Ir(111) with one fcc-bound O atom per four top-layer Ir atoms (2×2 periodicity), Al atom (bonded to 3 N, and to O of the surface) of intact adsorbed Al(NMe2)3, coverage 0.98 per nm² by RPBE ΔSCF on r2SCAN+rVV10 geometries (remark: not checked against measurements) => core-level Al 2p3/2 binding-energy shift (relative to Al bonded to 3 N in gaseous Al(NMe2)3, after adding the adsorbate-free surface's work function) 0.13 eV
otherwise unpassivated GaAs(110) surface, reaction SH* → S* + H* (decomposition of an adsorbed fragment; the group's H moves to a surface As atom that is bonded to its site) at two bonded surface atoms (Ga-SH and As-H), 1.35 nm² cell by ωB97M-V//r2SCAN+rVV10 (remark: r2SCAN+rVV10 missed its lab check on barriers) => energy barrier 2.26 eV
wurtzite AlN (space group P63mc), N vacancy defect complexed with substitutional S on the N site (Vac_{N}–S_{N}), charge -1, spin 1/2, about C1 symmetry, nucleus: S with 4 Al at 2.21 to 2.33 Å, part of the defect, 3.46 Å from the atom with the most spin by HSE06 (remark: the isotropic part lacks core polarization) => ³³S hfcc a_iso 2.80 MHz, uniaxial hyperfine constant (A∥ − a)/2 of sulfur-33 0.16 MHz
intermediate in the aqueous cleavage of the Si-O bond of Si(CH3)2(OH)-OSiH3 (a cluster model of a low-k organosilicate) by water (helped by NH3), 3 further explicit waters, etchant at 1 mol/L, associative path; at this point: adduct by B3LYP-D4/C-PCM => interatomic distance r(Si-O) for the bond to the departing group 1.952 Å
the reaction AlH3(N(CH3)3)* → AlH2(N(CH3)3)* + H* on Al/Ni-terminated NiAl(110) precovered with 2.1 PF3 per nm², 0.94 nm² cell by harmonic transition-state theory on rev-vdW-DF2 (remark: this method missed its lab check on clean surfaces' barriers; may be too fast, as any rise to the separated fragments isn't counted) => log10 k_fwd (s⁻¹) at 200 °C 12.0, log10 k_fwd (s⁻¹) at 300 °C 12.1, log10 k_fwd (s⁻¹) at 400 °C 12.2, log10 of the reactive sticking probability at 300 °C, assuming no blocking by the layer 0.0
Ru(Me-amd)2(CO)2 adsorbed on Ru(0001) precovered with 15.7 Zn per nm², 1.59 nm² cell, Me-amd: N,N'-dimethylacetamidinate by r2SCAN+rVV10//rev-vdW-DF2 (remark: the same calculation in rev-vdW-DF2 missed its lab check on clean surfaces) => adsorption energy, with more negative values meaning stronger binding -0.77 eV
clean Ge(111)-2×2 with adatoms, reaction GeH3C4H9(g) → GeH2C4H9* + H* (dissociative adsorption; GeH2C4H9 goes to the Ge adatom and H to the Ge rest atom) at an adatom and the nearest rest atom (bare Ge and bare Ge), 1.66 nm² cell by rev-vdW-DF2//r2SCAN+rVV10 (remark: not checked against measurements) => reactant adsorption energy (negative if bound) -0.47 eV, E_rxn (product vs. separated reactants) -0.94 eV
Ta at the Σ3 (111)[1-10] symmetric tilt grain boundary in bcc W, substituting for W, 2.87 solute atoms per nm² by r2SCAN + Landauer transport (remark: this method missed its lab check on pure metals' clean boundaries; the functionals differ widely on the added resistance; may not be converged) => excess specific resistance relative to the clean boundary -0.030 fΩ m², specific resistance 1.44 fΩ m², 1 − T̄ (T̄ = mean electron transmission probability) 54.9 %, ballistic Landauer conductance per unit area 0.3810 ×10¹⁵ S/m²